DFT results

formula  symmetry  system  method  calculated band gap [eV]
WMo2S6  Cm  sheet, 1 layer  HSE06+D3(BJ)  2.11
Ge5Si  P21/m, No. 11  -  HSE06  0.84
In2Te5  C2/m, No. 12  atomically thin sheet, 2 layers  r2SCAN+D3(BJ)  1.13
CdSnGe2O6  C2/c  -  HISS  2.53
Ga8Te3Se5  Cm  -  r2SCAN+rVV10  1.01
Sn7Ni4Sr4Si  Cm, No. 8  -  HSE06  0.00
Zn2Au2MgBa  P-3m1, No. 164  -  HSE06  0.00
Ag2S3  Fdd2  (100) surface, 9.0 Å film  HSE06  1.65
Al6Au2Pd(100) slab  Immm, No. 71  4.2 Å film  HSE06  0.00
Hf6Sn2Ge  -  (10-10) film, about 13 Å thick (on the ordered crystal's own axes)  PBEsol  0.00
Ca5MgS6  C2/m  -  LDA  2.28
V2Ti3N4  C2/m, No. 12  -  LDA  0.00